DFT results

NBN/Rh(211) adsorption system | rev-vdW-DF2 | shortest bond from adsorbate N to surface Rh: 1.95 Å | shortest bond from adsorbate B to surface Rh: 2.17 Å | longest N-B bond length within the adsorbate: 1.45 Å